First-principles data

Crystal, Space group, Case, Method, Remark, Result
TaNiCuZn, "F4̄3m, cubic", "gold substituting for zinc, 1 in 8", hybrid DFT (HSE06), -, "near-Fermi-level density of states (DOS, window half-width ≈ 0.4 eV) 0.343 states/eV per atom"
NiAgCu₄Al₂, "R3m, rhombohedral", "neutral antisite aluminum on the nickel sublattice, 32-atom cell", DFT (PBEsol), -, "near-Fermi-level density of states (DOS, window half-width ≈ 0.4 eV) 0.307 states/eV per atom"
TiNbSe, P4/nmm, "P substituting for Se, 1 in 8", rVV10, -, "near-Fermi-level density of states (DOS, window half-width ≈ 0.4 eV) 0.710 states/eV per atom"
TaTi₂SnS₈, "C2/m, monoclinic", -, HISS, -, "near-Fermi-level density of states (DOS, window half-width ≈ 0.4 eV) 0.245 states/eV per atom"
MgY₂Pt₃Ge₄, "P4̄m2, tetragonal", -, DFT (PBEsol), -, "near-Fermi-level density of states (DOS, window half-width ≈ 0.4 eV) 0.346 states/eV per atom"
La₈FeGa₂, "P1̄, triclinic", "barium substituting for lanthanum (next to 4 Ga and 10 La), 1 in 24", hybrid DFT (HSE06), -, "near-Fermi-level density of states (DOS, window half-width ≈ 0.4 eV) 0.723 states/eV per atom"
Pt7Cu2, P-31m, "Au substituting for Cu, 1 in 6", TM, -, "near-Fermi-level density of states (DOS, window half-width ≈ 0.4 eV) 1.105 states/eV per atom"
Ti₂W₂C₃, "R3m, rhombohedral", "neutral carbon vacancy defect (next to 6 W), 28-atom cell", r2SCAN+D3(BJ)-ATM+SOC, "doubtful: the average over energy may be far from the value at the Fermi level itself, and can even change the other way", "near-Fermi-level density of states (DOS, window half-width ≈ 0.4 eV) 0.368 states/eV per atom"
SrLaRh₂N₂, "P4̄m2, tetragonal", "neutral nitrogen interstitial, 24-atom cell", DFT-LDA, -, "near-Fermi-level density of states (DOS, window half-width ≈ 0.4 eV) 0.470 states/eV per atom"
HfIrCoIn, F-43m, "Rh substituting for Co, 1 in 8", hybrid DFT (HSE06), -, "near-Fermi-level density of states (DOS, window half-width ≈ 0.4 eV) 0.252 states/eV per atom; spin polarization near the Fermi level 59.94 %; net magnetic moment of the simulation cell (spin only) 8.312 Bohr magnetons; highest spin moment of any atom 1.780 Bohr magnetons"
Li₂MgRuO₄, "P2/m, monoclinic", "neutral lithium interstitial, 32-atom cell", DFT (PBEsol), "doubtful: the moment doesn't fit the electron count, so bands are partly filled on this k-mesh", "near-Fermi-level density of states (DOS, window half-width ≈ 0.4 eV) 0.330 states/eV per atom; spin polarization near the Fermi level -44.50 %; net magnetic moment of the simulation cell (spin only) 4.889 Bohr magnetons; highest spin moment of any atom 1.126 Bohr magnetons"
Hf6IrPt, Pm-3, -, vdW-DF-cx, -, "near-Fermi-level density of states (DOS, window half-width ≈ 0.4 eV) 1.074 states/eV per atom"